DFT results

Compound, Symmetry, Functional, Lowest zone-centre optic mode frequency (negative when imaginary) [cm^-1]
ZnHg3STe3, R3m, SevenNet-0 (machine-learned potential), 15.11